{"formula": "Zr3SnC2", "sg": "P63/mmc", "xc": "r²SCAN", "resistivity–mean free path product along the worst axis [×10⁻¹⁶ Ω m²]": 23.6}
{"formula": "Ti5PtSb2", "sg": "I4/mcm", "xc": "r²SCAN", "resistivity–mean free path product along the worst axis [×10⁻¹⁶ Ω m²]": 33.0, "current spin polarisation P [%]": 4}